Simulation summary

amorphous InGaZnO4, Ga atom (bonded to 5 O; 3.88 Å from the defect) at an O vacancy (charge 0; the missing O was bonded to 1 In and 3 Zn; nearest metals In at 1.6 Å, Zn at 1.8 Å, Zn at 2.2 Å, Zn at 2.6 Å and In at 3.2 Å) by LAK on r²SCAN geometries (remark: such values missed their lab check; a learned potential made the glass; the sign means little, as η is near 1) => ⁷¹Ga quadrupolar coupling constant C_Q 16.1 MHz